DFT results

Within LAK, orthorhombic HfTiSiGe (Pmmm) (remark: doubtful: it includes the strain energy of another functional's geometry) is found to have an energy of mixing from Ti2SiGe and Hf2SiGe in the Pmmm structure of 12.10 meV/atom.